First-principles data

| compound | symmetry | functional | result |
|---|---|---|---|
| Ni2PtY5 | No. 140 | r2SCAN meta-GGA | DOS at EF with SOC 0.96 per eV per atom; cohesive energy Ec including the spin-orbit interaction 4.87 eV atom⁻¹ |
| Bi3Pd2Sr | No. 12 | r²SCAN+rVV10 | DOS at EF with SOC 0.48 per eV per atom |